orthorhombic NiCo$_{2}$Si$_{6}$(100) surface (Immm, no. 71), 3.8 Å film by DFT (LDA) → workfunction 4.89 eV
willemite-II silicon nitride, neutral $\mathrm{V_{Si}}$ center, 28-atom cell by DFT-r2SCAN → net spin magnetization integrated over the cell 4 μ_B
cubic Nb$_{2}$BaSrO$_{6}$ (Fm$\bar{3}$m, no. 225), neutral $\mathrm{V_{O}}$ center, 30-atom cell by DFT-PBE → average outward movement of the atoms coordinating the defect site 0.001 Å, largest displacement of a host atom 0.014 Å
TiNbAl4 (Amm2), (010) surface, 7.8 Å film by revPBE (remark: doubtful: it includes the strain energy of another functional's geometry) → γ$_{surf}$ 1.91 J/m^2
trigonal Sn$_{2}$Si$_{6}$C$_{7}$Ge (P3m1, no. 156), vanadium at the Sn position (site 1 of 2), 16.7% V by DFT-PBE → DOS near E$_{F}$ (about ±0.4 eV) 0.178 states/eV per atom
hexagonal CaCdAsCl(11$\bar{2}$0) surface (P$\bar{6}$m2, no. 187), 4.7 Å film by DFT-PBE → calculated minimum direct band gap 2.000 eV
monoclinic Al$_{4}$PbIn (P2/m, no. 10) by DFT (LDA) → DOS near E$_{F}$ (about ±0.4 eV) 0.443 states/eV per atom, InAl$_{2}$–PbAl$_{2}$ mixing energy (P$\bar{3}$m1 endmembers as reference) 9.386 meV atom⁻¹
GeSb2Se4, neutral Se-on-Ge antisite in a sheet, 28-atom cell, from the pure elements by SevenNet-0 (machine-learned potential) (remark: doubtful: it includes the strain energy of another functional's geometry) → formation energy 1.04 eV
HfTiCl8 (P2), Nb substituting for Ti, 1 in 4 by PBE+D3(BJ) → lattice parameter a 6.086 Å, unit-cell edge length b 7.354 Å, cell length c 6.250 Å, average of the 6 shortest interatomic distances from the doping site 2.436 Å, ΔV/V (per-atom volumes) 0.683 %
monoclinic PtSnS$_{2}$Se$_{2}$ (C2/m, no. 12) by PBE+D3(BJ) → lattice parameter a 12.22 Å, unit-cell edge length b 3.731 Å, cell length c 6.416 Å, crystal density 7.009 g/cm^3, ⟨d$_{NN}$⟩ 2.472 Å, conventional unit cell angle β 119.7 °
orthorhombic Sn$_{2}$SSe (Pmc2$_{1}$, no. 26), isolated sheet, 1 layer by PBE0@PBE → E$_{vac}$ − E$_{CBM}$ 2.72 eV
CdP2 (I4122), Al substituting for Cd, 1 in 8 by DFT-PBE → calculated largest E$_{g}$ near the Fermi energy 0.611 eV, calculated E$_{LUMO}$ − E$_{HOMO}$ 0.000 eV; vs measured: undoped CdP2 (phase not stated): band gap = 1.93 eV (approximate)
YIn2Cu3O6 (C2/m) by DFT-PBEsol → atomic volume 14.1 Å^3/atom
AlBN2 (P3m1), (11-20) surface, 8.6 Å film by HSEsol → E$_{vac}$ − E$_{VBM}$ 6.00 eV
hexagonal WSeTe (P6$_{3}$mc, no. 186), isolated sheet, 2 layers by r²SCAN+rVV10 (remark: doubtful) → E$_{vac}$ − E$_{CBM}$ 4.81 eV
SnSi7C6Ge2 (Pm), Sb substituting for Si (site 4 of 7), 1 in 14 by DFT-r2SCAN → DOS near E$_{F}$ (about ±0.4 eV) 0.142 states/eV per atom